First-principles data

Q: What does DFT-r2SCAN give for S solute atom at the [1-10]-axis Σ11 symmetric tilt CSL boundary on the (113) plane of fcc Rh (one solute per 0.84 nm² of GB, occupying the most loosely packed Rh site) (remark: this method missed its lab check)?
A: The E_seg vs. substitutional solute in bulk Rh (E_seg < 0: segregation favored) is -0.25 eV.